According to BEEF-vdW on rev-vdW-DF2 geometries, an ordered monolayer of the thiol C11H25NS (R-SH → RS* + ½ H2, R = 11-aminoundecyl) on clean Ni(111) single-crystal surface (coverage 3.85 molecules nm⁻², 1 per surface cell) (remark: not checked against measurements; uncertain by about 0.2 μB) has a coating-induced spin moment change of the ferromagnetic slab of -0.3 μB per molecule.
At the r2SCAN+rVV10 on rev-vdW-DF2 geometries level, an ordered monolayer of the alkyne C8H6 (R-C≡CH → RCC* + ½ H2, R = phenyl) on bare Co(0001) (4.76 molecules per nm², 2 per cell) (remark: not checked against measurements; uncertain by about 0.2 μB) shows a coating-induced spin moment change of the ferromagnetic slab of -0.7 μB per molecule.